r2SCAN+rVV10 gives an unsupported (100) nanosheet comprising 10 cationic layers of t-Hf₀.₅Zr₀.₅O₂ (P42/nmc) (indices defined for lattice constants 3.6, 3.6, 5.2 Å, hafnium and zirconium occupying alternate planes, nothing adsorbed) (remark: not checked against measurements) a total energy of the corresponding bulk phase relative to the bulk m-phase (P21/c) of 94.5 meV per cation.
PBE0-D3(BJ)//ωB97X-D3(BJ) predicts that gaseous HfF(NH2) (name: amidofluorohafnium) (remark: not checked against measurements) has a VDE (anion) of 0.70 eV.
RPBE on rescaled r2SCAN geometries gives a free-standing 0.6 nm diameter [100] nanowire of TaP [I41md] (6 atoms per repeat, as Ta3P3) (remark: not checked against measurements) an energy ΔE above the bulk crystalline phase (T = 0 K) of 1.048 eV/atom and an excess energy normalized by the nominal surface area at 0 K of 1.58 J/m².
r2SCAN gives interfacial Co in the Cu(111)/N-TiN(111) coincidence interface (N-terminated TiN) (one impurity atom per 0.66 nm², near-coincidence match of 4:3 surface cells, in-plane rotation 30°, misfit accommodated by straining TiN -2.4% and -2.4%) (remark: this method missed its lab check; an idealized interface, with no sites tried inside the TiN) a Rice-Wang embrittlement energy per solute atom, signed negative for embrittlers and positive for cohesion enhancers, solute ending up on the Cu fracture surface of 0.30 eV and an areal change in interface separation energy caused by the solute, solute left on the Cu surface of 0.07 J/m².
RPBE on r2SCAN geometries gives an extra Mo atom in amorphous Ru50Ta50 (relaxed from the largest voids, mean over sites) (remark: not checked against measurements; a learned potential made the glass) a solution energy relative to bulk Mo of 0.51 eV and an E_sol at the saddle point of the easiest hop, referenced to bulk Mo of 2.01 eV.
HISS gives the F_O defect in a-Ga-Zn-O (Ga/Zn = 1/2) (O site originally coordinated by Ga (1.92 Å) and three Zn (1.96, 1.99, 2.09 Å), E_F at the CBM, referenced to ½F₂ and ½O₂) (remark: a learned potential made the glass; not checked against measurements; one site in one model; includes a lasting rearrangement of the glass) a ΔE_f (charge +1) of -0.62 eV.
rev-vdW-DF2//r2SCAN+rVV10 gives the reaction SiH2Cl* → SiH2* + Cl* (decomposition of an adsorbed fragment; the group's Cl moves to a surface Si atom that is three or more bonds from its site, and its Si atom bonds to a surface Si atom that is two bonds from its site) at the two atoms of one dimer (Si-SiH2Cl and Si-Cl) on otherwise clean Si(001) 2×1 surface with one P atom in the nearest equivalent outermost-layer site not bonded to the site (cell cross-section 2.36 nm² parallel to the surface) (remark: not checked against measurements) a reaction energy to the product at the most stable site found of -0.82 eV.
rev-vdW-DF2 gives the decomposition of surface-bound CH₃CO to surface-bound CH₃C and oxygen adatom on Ru(101̄1) a stretched C-O bond length in the TS geometry (bond breaking) of 1.89 Å, an imaginary frequency of the transition state (magnitude, rigid slab) of 477 cm^-1, a net atomic Bader charges summed over the adsorbate in the transition state of -0.90 e and a ΔE_ZPE‡ for the forward reaction of -0.05 eV.
LAK with a full core hole on r2SCAN geometries predicts that an O atom (neighbours Ga at 1.83 Å (which has 4 O), In at 2.14 Å (6 O), In at 2.14 Å (5 O)) in low-density a-InGaZnO₄ model with ρ = 4.75 g·cm⁻³ (defect-free, melt-quenched sample 2, broadened by 1 eV, energy scale aligned to the experimental peak of ZnO) (remark: not checked against measurements; a learned potential made the glass) has an oxygen K-edge photoabsorption cross section at peak 1 of 3 of 1.02 Mb, an O K-edge XAS intensity at the top of peak 2 of 3 (as a cross section) of 0.73 Mb and an O K-edge NEXAFS cross section at the 3rd of 3 maxima of 0.56 Mb.
HSE06 on r2SCAN geometries predicts that an In atom (bonded to 6 O; 3.46 Å from the defect) at an O vacancy holding one H (charge -1; as H on metal; the missing O was bonded to 3 In and 1 Ga; nearest metals Ga at 1.7 Å, In at 2.4 Å, In at 2.6 Å, In at 2.9 Å and In at 3.4 Å) in amorphous oxide with a metal composition of In:Ga:Zn = 3:1:1 (remark: such values missed their lab check, which had only other elements; a learned potential made the glass; it may ionize in a larger cell; metals trap two of the electrons, and in HSE06 such forms are almost never as stable as charge +1; includes a lasting rearrangement of the glass) has a C_Q (e²qQ/h) of ¹¹⁵In of 199 MHz.
HSE06-D3(BJ)//r2SCAN+rVV10 predicts that the reaction O-MoCl4* + N2H4 → O-MoCl3(NHNH2)* + HCl (co-reactant's ligand exchange; following O-H* + MoCl5 → O-MoCl4* + HCl; the grafted Mo is bonded to one O of the surface) on α-cristobalite SiO2(101) with 4.9 single silanols per nm² (1.63 nm² cell) (remark: not checked against measurements) has an adsorption energy prior to reaction, negative for binding of -1.67 eV, a reaction energy after desorption of the gaseous product, relative to the separated reactants of -0.66 eV, a reaction energy from separated reactants to separated products, best site found of -0.80 eV, a product-complex energy relative to the separated reactants (products adsorbed, not yet desorbed) of -0.86 eV and an energy of desorption of the gaseous product of 0.20 eV.
TASK gives a Si dangling bond (backed by three Si, a centre of the Pb family) near the interface of Si(001) under nitrided SiO₂ (located in Si, interface 1 at a distance of 1.0 Å) (remark: one site in one model; shallow levels aren't counted) a charge state of lowest formation energy with E_F at the silicon valence band edge of 0.00 e and an equilibrium defect charge for the Fermi level at E_C of Si of -1 e.
B3LYP-D4/C-PCM gives the second transition state for NH₃-assisted hydrolysis of the Ge–O bond in the GeO₂ cluster model Ge(OH)₃-OGe(OH)₃ in aqueous solution (3 further explicit waters, etchant at 1 mol/L, associative path; at this point: Ge-O breaks) an internuclear distance of the scissile Ge–O bond to the leaving group of 2.524 Å and a magnitude of the unstable-mode frequency of 84 cm^-1.
r2SCAN gives the hydrogen–carbon complex (Hᵢ–C_O) in monoclinic Ga₂O₃ (charge state +3, at the O site coordinated by 3 Ga at 1.84–1.94 Å) a Bader atomic charge at a single O site (distance to defect centre: 3.2 Å) of -1.30 e, a Bader atomic charge at a single Ga site (distance to defect centre: 3.3 Å) of 1.99 e and an average Bader charge of 2 O atoms 3.4 Å from the defect center of -1.29 e.
r2SCAN + T-matrix and Boltzmann transport predicts that substitutional strontium on the silicon site (Sr_Si) in 4H-SiC (4H polytype, quasicubic silicon site, -2 charge state, defect density 1 × 10²⁰ cm⁻³, without phonon-electron scattering, orientational average) (remark: this method missed its lab check on dopants that give free carriers; the defect's scattering is probably a little low; may not be converged in the phonon mesh) has a phonon heat conductivity at a temperature of 200 K of 207 W/(m·K), a phonon heat conductivity at a temperature of 400 K of 113 W/(m·K) and a phonon heat conductivity at a temperature of 600 K of 82.1 W/(m·K).
optB88-vdW//rev-vdW-DF2 predicts that CCO(a) → CO(a) + C(a) on the iridium (211) surface (remark: not checked against measurements) has a ΔE_r (each adsorbed species calculated separately) of -1.14 eV.
DD-PBE0 on HSE06 geometries predicts that substitutional manganese on the silicon site (Mn_Si) in beta-Si₃N₄ (charge 0, spin 3/2, about Cs symmetry, nucleus: Mn with 4 N at 1.80 to 1.85 Å, part of the defect and with the most spin) (remark: transition-metal guests' couplings missed their lab check; the orbital term is left out, and may be large) has an A_iso(⁵⁵Mn) of -93.5 MHz and a uniaxial hyperfine parameter b of manganese-55 (defined by A∥ = a + 2b) of -34.3 MHz.
HSE06-D3(BJ)//r2SCAN+rVV10 gives the reaction NH2* + H* → NH3(g) (recombinative desorption) at an adatom and the nearest rest atom (N-H and In-NH2) on (2×2) N-adatom reconstruction of InN(0001) (otherwise H-covered) (cell cross-section 1.30 nm² parallel to the surface) (remark: r2SCAN+rVV10 missed its lab check on barriers) an E_a of 1.98 eV and a reverse barrier height with respect to the products in their adsorbed state of 0.30 eV.
ωB97M-V/SMD//B3LYP-D4 gives the wet-etch step in which aqueous HF cleaves the Si-H bond of SiGeSn (modeled as the cluster Si(SiH₃)(SnH₃)(OH)-H) (associative pathway, 3 additional explicit waters, etchant concentration 1 mol/L) (remark: this method missed its lab check) a ΔE‡_elec(gas) contribution to ΔG‡ (25 °C) of 22.7 kJ/mol, a continuum solvation contribution to the Gibbs energy of activation at 25 °C of -2.6 kJ/mol, a contribution of the zero-point energy change to the free energy of activation at 25 °C of -3.8 kJ/mol, a thermal enthalpy correction to ΔG‡ (excluding ZPE) at 25 °C of 0.3 kJ/mol and an entropic contribution (−TΔS‡) to the Gibbs free energy of activation at 25 °C of 50.8 kJ/mol.
HSE06 predicts that a cobalt interstitial (Coᵢ) in rock-salt MgO (remark: a lower state may be missing; this method missed its lab check on levels) has a zero-phonon transition energy for electron capture by the q = +2 defect of 3.88 eV, a relaxation energy for electron capture in charge state +2 of 1.67 eV, an average phonon energy for electron capture in charge state +2 of 71 meV, a lower bound to the Huang-Rhys S factor for electron capture at a centre in charge state +2 of 23.5, a classical barrier for electron capture by multiphonon emission at a center of charge +2 of 0.74 eV and a vertical emission energy for radiative electron capture by the +2 state of 2.22 eV.
rev-vdW-DF2 predicts that WSe₂ (2H, freestanding monolayer, 2% biaxial compression) with N in place of one Se atom (remark: not checked against measurements) has an uncharged-defect formation energy (μ from N₂ gas and solid Se) of 0.84 eV.
r2SCAN + Boltzmann transport with a constant mean free path predicts that CaTl3 [Pm-3m] (r2SCAN structure) (remark: this method missed its lab check; the bands' parts of the mean Hall coefficient nearly cancel, so unequal scattering could change even its sign) has an apparent Hall density at T = 295 K based on the magnitude of the average R_H of 4.63 ×10²² cm⁻³ and a Hall mobility per nanometre of carrier mean free path (T = 295 K) of 1.33 cm² V⁻¹ s⁻¹.
LAK on r2SCAN geometries predicts that a Zn atom (bonded to 5 O; to 4 O without the defect; 2.54 Å from the defect) at interstitial H (charge +1; as a hydroxyl; nearest metals In at 2.5 Å, Zn at 2.5 Å, Zn at 2.5 Å, Ga at 2.7 Å and Ga at 3.0 Å) in amorphous In-Ga-Zn oxide (In:Ga:Zn = 3:1:2) (remark: such values missed their lab check; a learned potential made the glass) has a ⁶⁷Zn quadrupole coupling C_Q (eQV_zz/h) of -10.8 MHz.
r2SCAN+rVV10//rev-vdW-DF2 gives BH on Cl-precovered Mo(110) (8.9 Cl/nm²) (1.12 nm² of surface per periodic cell) (remark: the same calculation in rev-vdW-DF2 missed its lab check on clean surfaces) a formation energy (reference species: BH₃(g), H₂(g)) of -1.13 eV and an adsorption energy penalty vs. the clean surface (positive = weaker binding) of 0.67 eV.